CdMnTe2 (R3m, #160), spins antiparallel between neighbouring (10-11) planes by GGA-PBE => net magnetization 0.00 Bohr magnetons per atom
ZrS2 (zirconium disulfide), free-standing 2D crystal, uniaxial strain of -0.75% parallel to the shortest primitive vector by WC => frequency of the lowest Γ-point optical mode (negative values denote imaginary frequencies) 153.1 cm^-1